r²SCAN predicts that wurtzite GaN alloyed with Sc at 33.3% of cation sites, where Sc-containing and Sc-free basal cation planes alternate (unstrained single-domain Ga32Sc16N48 supercell) (remark: not checked against measurements) has a C11 of 286 GPa, a C12 of 127 GPa, a C13 of 117 GPa, a C33 of 261 GPa and a C44 of 68 GPa.

r2SCAN+rVV10 predicts that polar orthorhombic (Pca21) HfO2 with La on 6.25% of the cation sites and compensating vacancies on 1.56% of the O sites ((001) film at -1% biaxial strain, one quasi-random Hf30La2O63 cell, single domain, axis 1 the long one and 3 along the polarization as counted from fluorite) (remark: not checked against measurements) has a C11 of 405 GPa, a C22 of 380 GPa, a C33 of 394 GPa, a C23 of 137 GPa, a C13 of 129 GPa and a C12 of 165 GPa.

r²SCAN predicts that wz-Ga0.75Sc0.25N with a cation-site Y concentration of 12.5% (zero stress, one Ga30Sc12Y6N48 special quasirandom structure (SQS), single-domain) (remark: not checked against measurements) has a C11 of 255 GPa, a C12 of 138 GPa, a C13 of 119 GPa, a C33 of 200 GPa and a C44 of 76 GPa.

r2SCAN+rVV10 gives wz-GaN with a cation-site Lu concentration of 33.3% ((0001) growth plane, -3% biaxial strain, one quasi-random Ga32Lu16N48 simulation cell, free of domain walls) (remark: not checked against measurements) a C11 of 279 GPa, a C12 of 151 GPa, a C13 of 130 GPa, a C33 of 285 GPa and a C44 of 51 GPa.

LDA predicts that ZrO2:Y (Pca2₁, 6.25% cation-site substitution, 1.56% of O sites vacant for charge balance) (single-domain (001) epitaxial film at -3% in-plane biaxial strain, single Zr30Y2O63 SQS, 1 ∥ long axis, 3 ∥ polarization defined relative to the fluorite phase) (remark: not checked against measurements) has a C11 of 445 GPa, a C22 of 380 GPa, a C33 of 426 GPa, a C23 of 161 GPa, a C13 of 163 GPa and a C12 of 232 GPa.

PBEsol predicts that wz-AlN with a cation-site Gd concentration of 16.7% ((0001) growth plane, +1% biaxial strain, one quasi-random Al40Gd8N48 simulation cell, free of domain walls) (remark: not checked against measurements) has a C11 of 283 GPa, a C12 of 123 GPa, a C13 of 111 GPa, a C33 of 259 GPa and a C44 of 90 GPa.

r2SCAN+rVV10 gives HfO2:Dy (Pca2₁, 12.5% cation-site substitution, 3.12% of O sites vacant for charge balance) (unstressed, one Hf28Dy4O62 special quasi-random structure, single-domain, long axis labelled 1, positive 3 along the polarization relative to the fluorite parent phase) (remark: not checked against measurements) a C11 of 345 GPa, a C22 of 385 GPa, a C33 of 389 GPa, a C23 of 134 GPa, a C13 of 117 GPa and a C12 of 150 GPa.

r2SCAN+rVV10 gives ZrO2:Sc (Pca2₁, 6.25% cation-site substitution, 1.56% of O sites vacant for charge balance) (single-domain (001) epitaxial film at 0% in-plane biaxial strain, single Zr30Sc2O63 SQS, 1 ∥ long axis, 3 ∥ polarization defined relative to the fluorite phase) (remark: not checked against measurements) a C11 of 364 GPa, a C22 of 380 GPa, a C33 of 378 GPa, a C23 of 127 GPa, a C13 of 112 GPa and a C12 of 145 GPa.

r2SCAN+rVV10 predicts that wurtzite-type AlN with zinc substituted on 4.17% and tantalum on 2.08% of the cation sites (zero stress, one Al45Zn2TaN48 special quasirandom structure (SQS), single-domain) (remark: not checked against measurements) has a C11 of 392 GPa, a C12 of 140 GPa, a C13 of 110 GPa, a C33 of 364 GPa and a C44 of 116 GPa.

LDA gives polar orthorhombic (Pca21) Hf0.5Zr0.5O2 with Ti on 6.25% of the cation sites ((001) film at -2% biaxial strain, one quasi-random Hf15Zr15Ti2O64 cell, single domain, axis 1 the long one and 3 along the polarization as counted from fluorite) (remark: not checked against measurements) a C11 of 474 GPa, a C22 of 411 GPa, a C33 of 421 GPa, a C23 of 157 GPa, a C13 of 153 GPa and a C12 of 214 GPa.

LDA gives polar orthorhombic (Pca21) ZrO2 with Se on 1.56% of the anion sites (mechanically free, Zr32O63Se cell, monodomain, long axis as 1, polarization as 3, sign of P taken from the fluorite reference) (remark: not checked against measurements) a C11 of 388 GPa, a C22 of 373 GPa, a C33 of 353 GPa, a C23 of 131 GPa, a C13 of 122 GPa and a C12 of 168 GPa.

LDA gives wurtzite GaN with Mg on 8.33% of the cation sites and Zr on 8.33% of the cation sites ((0001) film at +2% biaxial strain, one quasi-random Ga40Mg4Zr4N48 cell, single domain) (remark: not checked against measurements) a C11 of 294 GPa, a C12 of 113 GPa, a C13 of 101 GPa, a C33 of 286 GPa and a C44 of 88 GPa.

r2SCAN+rVV10 gives wz-Ga0.75Sc0.25N with a cation-site Al concentration of 33.3% (zero stress, one Ga20Al16Sc12N48 special quasirandom structure (SQS), single-domain) (remark: not checked against measurements) a C11 of 315 GPa, a C12 of 146 GPa, a C13 of 124 GPa, a C33 of 263 GPa and a C44 of 90 GPa.

PBEsol gives Pca2₁ HfO2 with In on 12.5% and Ta on 12.5% of the cation sites (unstressed, one Hf24In4Ta4O64 special quasi-random structure, single-domain, long axis labelled 1, positive 3 along the polarization relative to the fluorite parent phase) (remark: not checked against measurements) a C11 of 337 GPa, a C22 of 379 GPa, a C33 of 368 GPa, a C23 of 128 GPa, a C13 of 100 GPa and a C12 of 136 GPa.

PBEsol predicts that polar orthorhombic (Pca21) Hf0.5Zr0.5O2 with La on 12.5% of the cation sites and compensating vacancies on 3.12% of the O sites ((001) film at 0% biaxial strain, one quasi-random Hf14Zr14La4O62 cell, single domain, axis 1 the long one and 3 along the polarization as counted from fluorite) (remark: not checked against measurements) has a C11 of 299 GPa, a C22 of 343 GPa, a C33 of 360 GPa, a C23 of 129 GPa, a C13 of 113 GPa and a C12 of 125 GPa.

PBEsol gives Pca2₁ Hf0.5Zr0.5O2 with Ga on 12.5% and Nb on 12.5% of the cation sites (unstressed, one Hf12Zr12Ga4Nb4O64 special quasi-random structure, single-domain, long axis labelled 1, positive 3 along the polarization relative to the fluorite parent phase) (remark: not checked against measurements) a C11 of 252 GPa, a C22 of 342 GPa, a C33 of 359 GPa, a C23 of 119 GPa, a C13 of 72 GPa and a C12 of 90 GPa.

r2SCAN+rVV10 gives gadolinium- and cerium-doped Pca2_1 HfO2 with the two dopants on 6.25% and 3.12% of the cation sites respectively and 1.56% of the O sites vacant for charge compensation (unstressed, one Hf29Gd2CeO63 special quasi-random structure, single-domain, long axis labelled 1, positive 3 along the polarization relative to the fluorite parent phase) (remark: not checked against measurements) a C11 of 378 GPa, a C22 of 390 GPa, a C33 of 387 GPa, a C23 of 130 GPa, a C13 of 121 GPa and a C12 of 150 GPa.

r2SCAN+rVV10 gives O-substituted wurtzite Al0.75Sc0.25N (anion-site fraction 6.25%) with compensating cation vacancies (cation-site fraction 2.08%) ((0001) growth plane, -1% biaxial strain, one quasi-random Al35Sc12N45O3 simulation cell, free of domain walls) (remark: not checked against measurements) a C11 of 328 GPa, a C12 of 155 GPa, a C13 of 123 GPa, a C33 of 275 GPa and a C44 of 94 GPa.

r²SCAN predicts that polar orthorhombic (Pca21) ZrO2 with Al on 6.25% of the cation sites, Gd on 6.25% of the cation sites and compensating vacancies on 3.12% of the O sites (stress-free, one quasi-random Zr28Al2Gd2O62 cell, single domain, axis 1 the long one and 3 along the polarization as counted from fluorite) (remark: not checked against measurements; a more distorted form of the stress-free polar phase is lower) has a C11 of 278 GPa, a C22 of 354 GPa, a C33 of 339 GPa, a C23 of 119 GPa, a C13 of 90 GPa and a C12 of 118 GPa.

HSE06 gives polar orthorhombic (Pca21) ZrO2 with Ca on 3.12% of the cation sites and Mo on 3.12% of the cation sites (stress-free, one quasi-random Zr30CaMoO64 cell, single domain, axis 1 the long one and 3 along the polarization as counted from fluorite) (remark: not checked against measurements) a C11 of 258 GPa, a C22 of 366 GPa, a C33 of 363 GPa, a C23 of 114 GPa, a C13 of 64 GPa and a C12 of 93 GPa.

r2SCAN+rVV10 predicts that wurtzite AlN with In on 16.7% of the cation sites, with the dopants confined to every second basal plane (stress-free, Al40In8N48 cell, single domain) (remark: not checked against measurements) has a C11 of 362 GPa, a C12 of 134 GPa, a C13 of 106 GPa, a C33 of 367 GPa and a C44 of 102 GPa.

HSE06 gives wurtzite AlN with In on 16.7% of the cation sites (stress-free, one quasi-random Al40In8N48 cell, single domain) (remark: not checked against measurements) a C11 of 366 GPa, a C12 of 135 GPa, a C13 of 107 GPa, a C33 of 360 GPa and a C44 of 105 GPa.

PBEsol gives wurtzite-type AlN with magnesium substituted on 16.7% and silicon on 16.7% of the cation sites ((0001) growth plane, +2% biaxial strain, one quasi-random Al32Mg8Si8N48 simulation cell, free of domain walls) (remark: not checked against measurements) a C11 of 314 GPa, a C12 of 103 GPa, a C13 of 102 GPa, a C33 of 267 GPa and a C44 of 110 GPa.

r²SCAN predicts that polar orthorhombic (Pca21) HfO2 with Sc on 12.5% of the cation sites and compensating vacancies on 3.12% of the O sites ((001) film at -2% biaxial strain, one quasi-random Hf28Sc4O62 cell, single domain, axis 1 the long one and 3 along the polarization as counted from fluorite) (remark: not checked against measurements) has a C11 of 426 GPa, a C22 of 415 GPa, a C33 of 428 GPa, a C23 of 152 GPa, a C13 of 133 GPa and a C12 of 189 GPa.